First-principles data

We ran hybrid DFT (HSE06) on Na2KRbSe2 (#99) (remark: doubtful: it includes the strain energy of another functional's geometry) and found that its formation energy is -1.20 eV/atom.

When NiTaGe (#189) is calculated with DFT (PBEsol), the formation energy is -0.42 eV/atom.